First-principles data

DFT-PBEsol gives a substitutional silicon impurity at the aluminum site (site 2 of 3) in rhombohedral Ni2Al5 (space group R-3m) (1 in 20) a N(E) within ~0.4 eV of EF of 0.386 states/eV per atom.
vdW-DF predicts that orthorhombic tantalum nickel selenide has a N(E) within ~0.4 eV of EF of 0.253 states/eV per atom.
DFT-PBEsol gives orthorhombic WMoSO3 (space group Amm2) a N(E) within ~0.4 eV of EF of 0.388 states/eV per atom.
DFT-r2SCAN gives hexagonal Sc2GaBi3 (space group P-6m2) a N(E) within ~0.4 eV of EF of 0.562 states/eV per atom.
DFT-PBE predicts that Ge substituting for Si in LuRu2Si2 (space group I4/mmm) (1 in 10) has a N(E) within ~0.4 eV of EF of 0.484 states/eV per atom.
AM05 gives tetragonal MnCoPt3Ni3 (space group P4mm) a N(E) within ~0.4 eV of EF of 1.228 states/eV per atom, a spin polarisation in the vicinity of the Fermi level of -36.23 % and a largest single-site spin moment (m_max) of 3.255 μB.
AM05 predicts that a neutral Si-on-Ni antisite in Mn3Ni2Si (space group Fd-3m) (24-atom cell) has a N(E) within ~0.4 eV of EF of 0.813 states/eV per atom, a spin polarisation in the vicinity of the Fermi level of -20.37 %, a total spin magnetic moment of the cell of 40.09 μB and a largest single-site spin moment (m_max) of 3.237 μB.
SCAN predicts that monoclinic Hf4CN3 (space group C2/m) has a N(E) within ~0.4 eV of EF of 0.251 states/eV per atom.